vdW-DF2 run on orthorhombic Sn2CAs4 in Aea2, #41 finished: heat of formation = 0.37 eV atom⁻¹
GGA-PBEsol run on monoclinic PbGeSi4 in Cm, #8 finished: heat of formation = 0.17 eV atom⁻¹
LDA run on tetragonal VNb2Pt in P42/mmc, #131 finished: heat of formation = -0.33 eV atom⁻¹
r²SCAN run on tetragonal CaScTiPt2 in I-4m2, #119 finished: heat of formation = -0.97 eV atom⁻¹
r2SCAN+rVV10 run on Pb4SnTe5 in Immm (remark: doubtful: it includes the strain energy of another functional's geometry) finished: heat of formation = -0.45 eV atom⁻¹
HSE run on Pb3HgSn2Te6 in Amm2 finished: heat of formation = -0.32 eV atom⁻¹
PET-OMAD-S (machine-learned potential) run on orthorhombic AgAsS in Pnma, #62 finished: heat of formation = -0.05 eV atom⁻¹
r2SCAN-L run on tetragonal PtNiAgAl3 in P4mm, #99 finished: heat of formation = -0.50 eV atom⁻¹